Computed values

At the rev-vdW-DF2 level, the reaction SiH2N(C(CH3)(NCH3))(CH3)* → SiHN(C(CH3)(NCH3))(CH3)* + H* on Ni/Si-terminated NiSi(010) (axes b < a < c) (remark: the surface itself rearranges; the saddle is mainly another motion than the bond's breaking) shows a r(Si···H) of the scissile bond in the transition structure of 1.77 angstrom, an absolute value of the transition-state imaginary frequency, frozen slab of 357 1/cm, a net Bader charge of the adsorbate at the transition state of -1.24 e and a zero-point energy contribution to the forward activation barrier of -0.04 eV.
According to rev-vdW-DF2, the dissociation of adsorbed Si2H6 into adsorbed SiH3SiH2 and H on Cl-precovered Rh(211) (5.6 Cl atoms per nm²) (in-plane cell area 1.07 nm²) (remark: the saddle has no imaginary mode on a rigid slab; the saddle is mainly another motion than the bond's breaking) has a r(Si···H) of the scissile bond in the transition structure of 1.51 angstrom, a net Bader charge of the adsorbate at the transition state of 0.03 e and a zero-point energy contribution to the forward activation barrier of 0.00 eV.
At the rev-vdW-DF2 level, bond scission in SiHBr* yielding SiBr* + H* on Si-terminated HfSi(210) (axes chosen so that b < c < a) shows a r(Si···H) of the scissile bond in the transition structure of 1.73 angstrom, an absolute value of the transition-state imaginary frequency, frozen slab of 295 1/cm, a net Bader charge of the adsorbate at the transition state of -0.72 e and a zero-point energy contribution to the forward activation barrier of -0.06 eV.
According to rev-vdW-DF2, SiH3CH3(a) → SiH2CH3(a) + H(a) on Si-terminated t-MoSi2(112) predosed to a coverage of 5.6 I atoms/nm² (in-plane cell area 1.24 nm²) (remark: the barrier may be far too high, as the path may not begin at the reactant's lowest pose; the surface itself rearranges; the layer rearranges into a higher form than its reference, and a lower one may exist; the search may have missed a lower arrangement of the layer) has a r(Si···H) of the scissile bond in the transition structure of 2.23 angstrom, an absolute value of the transition-state imaginary frequency, frozen slab of 309 1/cm, a net Bader charge of the adsorbate at the transition state of -0.25 e and a zero-point energy contribution to the forward activation barrier of -0.08 eV.
According to rev-vdW-DF2, the reaction Si2H6* → SiH3SiH2* + H* on Si-terminated tetragonal WSi2(112) precovered with 9.6 Si per nm² (1.24 nm² cell) (remark: the surface itself rearranges) has a r(Si···H) of the scissile bond in the transition structure of 1.67 angstrom, an absolute value of the transition-state imaginary frequency, frozen slab of 172 1/cm, a net Bader charge of the adsorbate at the transition state of -0.25 e and a zero-point energy contribution to the forward activation barrier of -0.07 eV.
At the rev-vdW-DF2 level, the reaction SiH3CH3* → SiH2CH3* + H* on Si-terminated Mo3Si(110) precovered with 17.7 Si per nm² (1.35 nm² cell) (remark: the search may have missed a lower arrangement of the layer) shows a r(Si···H) of the scissile bond in the transition structure of 1.75 angstrom, an absolute value of the transition-state imaginary frequency, frozen slab of 189 1/cm, a net Bader charge of the adsorbate at the transition state of -0.24 e and a zero-point energy contribution to the forward activation barrier of -0.07 eV.